Simulation summary

La4SbAs3 in Pmmm / r2SCAN+rVV10 / volume: 30.8 Å3/atom
Mn2 Si1 Ta1 in Fm-3m / DFT-r2SCAN / volume: 12.4 Å3/atom
Fe1 O6 Sr3 Y1 in R-3c / r2SCAN+U / volume: 14.3 Å3/atom
Ag1 Pd4 V1 in Pmmm / DFT-r2SCAN / volume: 15.0 Å3/atom
Ba2 Bi1 O5 Zn1 in Cmc2<sub>1</sub> / DFT-r2SCAN / volume: 16.6 Å3/atom
Ba1 O4 Tc1 in I4<sub>1</sub>/a / DFT-r2SCAN / volume: 16.8 Å3/atom
Ag2 Sc8 Sn1 in C2/m / DFT-r2SCAN / volume: 22.6 Å3/atom
Ni4Cu5 in I4/mmm / DFT-r2SCAN / volume: 11.0 Å3/atom